Simulation summary

- tetragonal FeSe (space group P4/nmm, #129), atomically thin sheet, 3 ML: rev-vdW-DF2 (remark: doubtful) mean nearest-neighbour (NN) spacing 2.300 Å, thickness t measured between outermost atomic centres 13.81 Å, mean interlayer distance 5.499 Å
- InSb (space group Pmmn), (010) surface, 8.8 Å film: DFT (LDA) mean nearest-neighbour (NN) spacing 2.971 Å, height difference between the highest and lowest nuclei in the film 5.994 Å, minimum atomic pair distance r_min 2.933 Å
- orthorhombic SnSiO4 (010) surface (space group Cmmm, #65), d_slab = 9.6 Å: DFT (LDA) mean nearest-neighbour (NN) spacing 1.836 Å, height difference between the highest and lowest nuclei in the film 8.700 Å, minimum atomic pair distance r_min 1.715 Å
- trigonal Hf2P2S (11-20) surface (space group P-3m1, #164), d_slab = 3.8 Å: DFT-PBEsol mean nearest-neighbour (NN) spacing 2.456 Å, height difference between the highest and lowest nuclei in the film 3.053 Å, minimum atomic pair distance r_min 2.383 Å
- rhombohedral LaGaO3 (11-20) surface, d_slab = 5.5 Å: DFT-PBEsol mean nearest-neighbour (NN) spacing 1.999 Å, height difference between the highest and lowest nuclei in the film 4.675 Å, minimum atomic pair distance r_min 1.864 Å
- trigonal HfTi2N3 (10-10) surface (space group P-3m1, #164), d_slab = 8.0 Å: DFT-PBE mean nearest-neighbour (NN) spacing 2.033 Å, height difference between the highest and lowest nuclei in the film 6.819 Å, minimum atomic pair distance r_min 1.954 Å
- monoclinic IrCu5 (100) surface (space group C2/m, #12), d_slab = 18.8 Å: DFT-PBEsol mean nearest-neighbour (NN) spacing 2.519 Å, height difference between the highest and lowest nuclei in the film 16.72 Å, minimum atomic pair distance r_min 2.494 Å
- AuCu3Sn4 (space group P-3m1), (10-10) surface, 3.6 Å film: DFT-PBEsol mean nearest-neighbour (NN) spacing 2.569 Å, height difference between the highest and lowest nuclei in the film 2.066 Å, minimum atomic pair distance r_min 2.514 Å
- AlAs (110) surface, d_slab = 4.0 Å: DFT-PBEsol mean nearest-neighbour (NN) spacing 2.400 Å, height difference between the highest and lowest nuclei in the film 2.478 Å, minimum atomic pair distance r_min 2.400 Å
- CuAu-type LiBi (110) surface, d_slab = 14.2 Å: DFT (r2SCAN) mean nearest-neighbour (NN) spacing 3.068 Å, height difference between the highest and lowest nuclei in the film 11.58 Å, minimum atomic pair distance r_min 2.996 Å
- Ti2CN (space group R-3m), (10-10) surface, 5.2 Å film: DFT-PBEsol mean nearest-neighbour (NN) spacing 1.944 Å, height difference between the highest and lowest nuclei in the film 4.178 Å, minimum atomic pair distance r_min 1.915 Å
- orthorhombic GaAl3N4 (100) surface (space group Pmn2_1, #31), d_slab = 6.3 Å: DFT-PBEsol mean nearest-neighbour (NN) spacing 1.831 Å, height difference between the highest and lowest nuclei in the film 4.815 Å, minimum atomic pair distance r_min 1.790 Å
- half-Heusler NiMnSb (110) surface, d_slab = 4.1 Å: DFT-PBEsol mean nearest-neighbour (NN) spacing 2.402 Å, height difference between the highest and lowest nuclei in the film 2.284 Å, minimum atomic pair distance r_min 2.348 Å
- tetragonal ZrNi4As2 (001) surface (space group P4_2/mnm, #136), d_slab = 7.4 Å: DFT-PBEsol mean nearest-neighbour (NN) spacing 2.369 Å, height difference between the highest and lowest nuclei in the film 5.918 Å, minimum atomic pair distance r_min 2.283 Å
- trigonal RuCoNiGe6 (11-20) surface (space group P3m1, #156), d_slab = 6.1 Å: DFT-PBE mean nearest-neighbour (NN) spacing 2.432 Å, height difference between the highest and lowest nuclei in the film 4.260 Å, minimum atomic pair distance r_min 2.366 Å
- cubic HfPtSi (110) surface (space group F-43m, #216), d_slab = 6.5 Å: DFT-PBE mean nearest-neighbour (NN) spacing 2.546 Å, height difference between the highest and lowest nuclei in the film 4.441 Å, minimum atomic pair distance r_min 2.464 Å
- GaSb, (110)-oriented film, ca. 9 Å thick, outermost antimony exchanged for phosphorus: DFT-PBE mean nearest-neighbour (NN) spacing 2.488 Å, thickness t measured between outermost atomic centres 6.353 Å, nearest-neighbour distance from a substitution site to the rest of the slab 2.383 Å
- hexagonal Nb3VC2N2 (11-20) surface (space group P-6m2, #187), d_slab = 5.4 Å: DFT-PBE mean nearest-neighbour (NN) spacing 2.047 Å, height difference between the highest and lowest nuclei in the film 4.043 Å, minimum atomic pair distance r_min 2.028 Å
- Cu3Al2, (001)-oriented film, approximately 8 Å thick, {210} in cubic notation, with tin replacing the outermost aluminum: DFT-PBEsol mean nearest-neighbour (NN) spacing 2.452 Å, thickness t measured between outermost atomic centres 7.810 Å, nearest-neighbour distance from a substitution site to the rest of the slab 2.440 Å
- YCl (space group R-3m), sheet, 3 layers: r2SCAN+D3(BJ) mean nearest-neighbour (NN) spacing 2.764 Å, thickness t measured between outermost atomic centres 24.99 Å, mean interlayer distance 9.333 Å
- trigonal LiInTe2 (11-20) surface (space group P3m1, #156), d_slab = 6.9 Å: DFT-PBE mean nearest-neighbour (NN) spacing 2.724 Å, height difference between the highest and lowest nuclei in the film 5.183 Å, minimum atomic pair distance r_min 2.654 Å
- trigonal Cu2HfP2 (0001) surface (space group P-3m1, #164), d_slab = 18.3 Å: DFT-PBEsol mean nearest-neighbour (NN) spacing 2.330 Å, height difference between the highest and lowest nuclei in the film 15.83 Å, minimum atomic pair distance r_min 2.189 Å
- NiPt (space group P-6m2), (11-20) surface, 8.0 Å film: DFT-PBEsol mean nearest-neighbour (NN) spacing 2.477 Å, height difference between the highest and lowest nuclei in the film 6.625 Å, minimum atomic pair distance r_min 2.406 Å
- Ta, (111) film, about 13 Å thick, with Nb for the outermost Ta: DFT-PBEsol mean nearest-neighbour (NN) spacing 2.735 Å, thickness t measured between outermost atomic centres 11.76 Å, nearest-neighbour distance from a substitution site to the rest of the slab 2.609 Å
- orthorhombic TiO2 (001) surface (space group Pnma, #62), d_slab = 13.6 Å: DFT-PBE mean nearest-neighbour (NN) spacing 1.852 Å, height difference between the highest and lowest nuclei in the film 12.24 Å, minimum atomic pair distance r_min 1.793 Å
- orthorhombic WMo2 (100) surface (space group Fmmm, #69), d_slab = 6.3 Å: DFT-PBEsol mean nearest-neighbour (NN) spacing 2.573 Å, height difference between the highest and lowest nuclei in the film 4.410 Å, minimum atomic pair distance r_min 2.544 Å
- CoSb2O6 (space group P42/mnm), (100) surface, 4.7 Å film: DFT-PBEsol mean nearest-neighbour (NN) spacing 1.940 Å, height difference between the highest and lowest nuclei in the film 4.338 Å, minimum atomic pair distance r_min 1.912 Å
- trigonal AuAg2 (0001) surface (space group P-3m1, #164), d_slab = 14.5 Å: DFT-PBE mean nearest-neighbour (NN) spacing 2.921 Å, height difference between the highest and lowest nuclei in the film 11.92 Å, minimum atomic pair distance r_min 2.898 Å
- monoclinic VMoGe4 (100) surface (space group P2_1/m, #11), d_slab = 6.3 Å: DFT-PBEsol mean nearest-neighbour (NN) spacing 2.536 Å, height difference between the highest and lowest nuclei in the film 5.364 Å, minimum atomic pair distance r_min 2.493 Å
- rhombohedral Rh2O3 (0001) surface (space group R-3c, #167), d_slab = 14.0 Å: DFT-PBE mean nearest-neighbour (NN) spacing 2.008 Å, height difference between the highest and lowest nuclei in the film 12.72 Å, minimum atomic pair distance r_min 1.923 Å
- tetragonal Cs2SnBr2I4 (101) surface (space group I4/mmm, #139), d_slab = 13.6 Å: DFT-PBE mean nearest-neighbour (NN) spacing 3.030 Å, height difference between the highest and lowest nuclei in the film 10.36 Å, minimum atomic pair distance r_min 2.677 Å
- rhombohedral FeCl2 (space group R-3m, #166), atomically thin sheet, 4 ML: rev-vdW-DF2 mean nearest-neighbour (NN) spacing 2.449 Å, thickness t measured between outermost atomic centres 20.52 Å, mean interlayer distance 5.898 Å